First-principles data

| formula | symmetry | method | remark | energy of mixing from LiCl and LiI in the Fm-3m structure [meV/atom] |
|---|---|---|---|---|
| ordered LiI₀.₅Cl₀.₅ | P4/mmm | SevenNet-0 (machine-learned potential) | doubtful: the cell and its end members may not have kept one structure | 71.24 |
| ordered LiI₀.₂₅Cl₀.₇₅ | Pm3̄m | rev-vdW-DF2 | doubtful: it includes the strain energy of another functional's geometry | 74.06 |